First-principles data

DD-r2SCAN run on anatase titanium dioxide, point defect N_O, μ_tot(q = +4) = 1 μB, μ_tot(q = +3) = 2 μB, q = +4 in a metastable atomic configuration (remark: it has rearranged away from the named sites; one charge is never the lowest (negative U); such values missed their lab check) finished: optical ionization energy (vertical) for electron detrapping from charge +3 = 3.89 eV
DD-r2SCAN run on HfZrO4 in Pc, Ag on Hf's site, net spin 2 μB at charge +1 and 1 μB at charge 0, in a metastable form at charge 0 (remark: the same atoms are lower as another defect; the host also self-traps holes; such values missed their lab check) finished: vertical photoionization energy for hole emission from charge state +1 = 2.25 eV
hybrid DFT (HSE06) run on monoclinic HfO2 in P21/c, Al on Hf's site next to a vacancy of O, on the O site with 4 Hf neighbours at a mean 2.20 Å, net spin 0 μB at charge -1 and 1 μB at charge -2 (remark: the pair isn't bound at some charges; such energies were too low in their lab check) finished: optical ionization energy (vertical) for electron detrapping from charge -2 = 0.98 eV
DD-r2SCAN run on AlN (aluminum nitride), point defect W_Al, spin-polarized, total moment 4 μB at charge state -1 and 5 μB at charge state -2 (remark: such values missed their lab check) finished: optical ionization energy (vertical) for electron detrapping from charge -2 = 2.05 eV, vertical emission energy for radiative capture of a hole by the defect in charge state -2 = 4.59 eV
DD-r2SCAN run on 4H-silicon carbide in P6₃mc, C_Si–Fᵢ, at the h site of Si, total magnetic moment 1 μ_B for q = 0 and 0 μ_B for q = -1, metastable configuration for q = -1 (remark: one charge is never the lowest (negative U); the pair isn't bound at some charges; such values missed their lab check) finished: optical ionization energy (vertical) for electron detrapping from charge -1 = 1.53 eV, vertical emission energy for radiative capture of a hole by the defect in charge state -1 = 1.97 eV